r2SCAN predicts that Cd migration by the vacancy mechanism in CoSi2 (space group Fm-3m) (on Si's site, paired with a vacancy of Si) (remark: a structure wasn't relaxed in its final electronic state) has a Bader charge of Cd (at the transition state) of 0.14 e, a magnetic moment of Cd (at the transition state) of 0 μB, a relaxation volume (at the transition state) of 3.4 Å³, a shortest Cd-Co distance (at the transition state) of 2.44 Å and a shortest Cd-Si distance (at the transition state) of 2.44 Å.
r2SCAN predicts that Cd on Te's site in zinc-blende CdTe (space group F-43m) (charge 0, atom: Cd with 4 Cd at 2.83 to 2.90 Å, part of the defect) has a Bader charge of Cd (ground state) of 0.06 e and a change in the Bader charge of Cd (from the perfect crystal) of -0.54 e.
r2SCAN+rVV10 gives lone cadmium adatom on suspended monolayer 1H-WS2 with one oxygen dopant replacing an S atom of the upper face (where it lands from above) a Bader charge of Cd of 0.16 e, a Hirshfeld moment of Cd of 0.00 μB, a net spin moment of 0.0 μB and a shortest Cd-O distance of 2.67 Å.
r2SCAN+rVV10 predicts that one Cd atom on free-standing monolayer h-BN with a Stone-Wales defect (where it lands from below) (remark: the atom heals the defect) has a Bader charge of Cd of 0.03 e, a Hirshfeld moment of Cd of 0.00 μB, a net spin moment of 0.0 μB, a shortest Cd-B distance of 3.59 Å and a shortest Cd-N distance of 3.61 Å.